First-principles data

PBEsol ΔSCF on r2SCAN+rVV10 geometries run on Ir(111)-(2×2) with 0.25 ML of O in fcc sites, N atom (bonded to 3 Si, and to Ir of the surface) of intact adsorbed trisilylamine, coverage 0.98 per nm² (remark: its lab check passed, but had no case like this; at best metastable, as a reacted form is lower) finished: Fermi-referenced N 1s XPS binding energy calibrated to a single measured peak = 398.08 eV
HSE06 ΔSCF on r2SCAN+rVV10 geometries run on clean surface of InGaZnO4 in the amorphous phase, N atom (bonded to H and 2 Si, and to Ga of the surface; donating an H bond to O) of intact adsorbed SiMe3(NHSiMe3), coverage 0.86 per nm² (remark: its lab check passed, but had no case like this; one small patch, and a learned potential made the glass; a bond of the surface opens) finished: BE(N 1s) relative to E_vac of the surface prior to adsorption (single-line experimental calibration) = 404.70 eV
HSE06 ΔSCF on r2SCAN+rVV10 geometries run on TMS-functionalized α-cristobalite SiO2(101) with 2.4 O-TMS and 2.4 OH per nm², N atom (in C4H12N2Sn, which has no bond to the surface; bonded to 2 C and Sn; one of 2 alike) of reacted Sn(NMe2)4 (split into C4H12N2Sn (with no bond to the surface), C2H6N (on Si) and C3H9N (with CH3 from the slab, with no bond to the surface)), coverage 0.61 per nm² (remark: its lab check passed, but had no case like this; one of several forms of this termination; other products may be lower) finished: BE(N 1s) relative to E_vac of the surface prior to adsorption (single-line experimental calibration) = 401.89 eV
r2SCAN ΔSCF on r2SCAN+rVV10 geometries run on bare, unpassivated (10-10) AlN, surface N atom (bonded to 3 Al, and to C of the adsorbate; level with the adsorbate-free surface's top heavy atom) beside intact adsorbed HCOOH, coverage 1.08 per nm² (remark: its lab check passed, but had no case like this; at best metastable, as a reacted form is lower) finished: BE(N 1s) relative to E_vac of the surface prior to adsorption (single-line experimental calibration) = 401.61 eV, N 1s binding energy shift relative to the substrate peak = 0.50 eV, ΔBE_initial(N 1s) vs. substrate peak = 0.00 eV, core-hole screening contribution to the N 1s BE shift relative to the substrate signal = 0.50 eV
PBEsol ΔSCF on r2SCAN+rVV10 geometries run on non-crystalline Si3N4 functionalized with NH2 at 4.3 groups/nm² and NH at 4.3 groups/nm², surface N atom (bonded to H and Si, and to C of the adsorbate; donating an H bond to N; 0.6 Å below the adsorbate-free surface's top heavy atom) beside reacted hexafluorobutadiene (split into C4F5 (on N) and F (on Si)), coverage 0.86 per nm² (remark: its lab check passed, but had no case like this; one small patch, and a learned potential made the glass; the surface is metastable, as it has a lower form; other products may be lower) finished: BE(N 1s) relative to E_vac of the surface prior to adsorption (single-line experimental calibration) = 402.69 eV, N 1s binding energy shift relative to the substrate peak = 1.52 eV
LAK ΔSCF on r2SCAN geometries run on amorphous Ta2O5 capacitor with TiN(001) electrodes and 5.2 excess O atoms per nm², N atom (bonded to 6 Ti at 2.07 to 2.36 Å; 2.2 Å into the electrode from the electrode's outer plane) in a stack (remark: atoms' shifts narrowly missed their lab check; one small model of the interface) finished: XPS binding energy of N 1s with respect to the Fermi level, calibrated to a single experimental line = 396.87 eV, shift in N 1s binding energy from its average over the electrode's interior nitrogen atoms = -0.33 eV
r2SCAN ΔSCF on r2SCAN+rVV10 geometries run on clean Si-Co-Si trilayer-terminated CoSi2(111), N atom (bonded to 2 C, and to Si of the surface) of intact adsorbed pyridine, coverage 0.91 per nm² (remark: its lab check passed, but had no case like this) finished: Fermi-referenced N 1s XPS binding energy calibrated to a single measured peak = 399.75 eV
r2SCAN ΔSCF on r2SCAN+rVV10 geometries run on bare, unpassivated (110) RuAl, N atom (in C4H12N2Si; bonded to 2 C and Si) of reacted SiH2(NMe2)2 (split into C4H12N2Si (on Al and Ru) and 2 × H (on Ru)), coverage 1.00 per nm² (remark: its lab check passed, but had no case like this; other products may be lower) finished: Fermi-referenced N 1s XPS binding energy calibrated to a single measured peak = 398.22 eV